First-principles data

Calculations on TiTaSiGe (Pmmm) (-2% uniaxial strain along [100]) with DFT-PBE yield an average DOS within approximately ±0.2 eV of the Fermi level of 0.469 states/eV per atom, a strain-induced change in total energy of 2.973 meV per atom and an applied uniaxial stress (σ > 0 for tension) of -2.720 GPa.

With PBE+D3(BJ), we obtain for LuIn2Bi2As (P-6m2) an average DOS within approximately ±0.2 eV of the Fermi level of 0.064 states/eV per atom.